Simulation summary

According to r2SCAN, Sc2Co4Ga3 in C2/m has an enthalpy of formation of -0.36 eV per atom.